{"formula": "Pca2_1 ZrO2 (100) slab in vacuum (6 cation layers)", "case": "polar axis c, bare", "xc": "HSE06 on r2SCAN+rVV10 geometries", "remark": "this method missed its lab check; the k-mesh can miss a band edge", "ionisation potential from the bulk valence band maximum averaged over the two faces [eV]": 8.54}
{"formula": "gaseous Mg(NHtBu)2", "xc": "PBE0-D3(BJ)", "Mg-N bond distance, center to ligand [Å]": 1.898, "IAO net atomic charge on the central magnesium atom [e]": 1.60, "Bader charge of the central Mg atom [e]": 1.69}